{"compound": "MgBiCaO4", "space_group": "Imma, #74", "method": "HSE06 hybrid DFT", "theoretical fundamental gap including spin–orbit effects [eV]": 0.00}
{"compound": "Cr2NiPt5", "space_group": "Pbam", "method": "r2SCAN meta-GGA", "theoretical fundamental gap including spin–orbit effects [eV]": 0.00}
{"compound": "Sn6Co4Mn", "space_group": "Cm, #8", "method": "r2SCAN meta-GGA", "theoretical fundamental gap including spin–orbit effects [eV]": 0.00}
{"compound": "Pt5Ba4P5", "space_group": "Cmcm, #63", "method": "r2SCAN meta-GGA", "theoretical fundamental gap including spin–orbit effects [eV]": 0.00}
{"compound": "Pb24K5", "space_group": "I-43m, #217", "method": "r2SCAN meta-GGA", "theoretical fundamental gap including spin–orbit effects [eV]": 0.00}
{"compound": "Bi2AuAgBa2", "space_group": "P-6m2, #187", "method": "HSE06 hybrid DFT", "theoretical fundamental gap including spin–orbit effects [eV]": 0.08}
{"compound": "IrRu2Zr3", "space_group": "P4/mmm, #123", "method": "r2SCAN meta-GGA", "theoretical fundamental gap including spin–orbit effects [eV]": 0.00}
{"compound": "Ga4AuNi5", "space_group": "P4/mmm, #123", "method": "r2SCAN meta-GGA", "theoretical fundamental gap including spin–orbit effects [eV]": 0.00}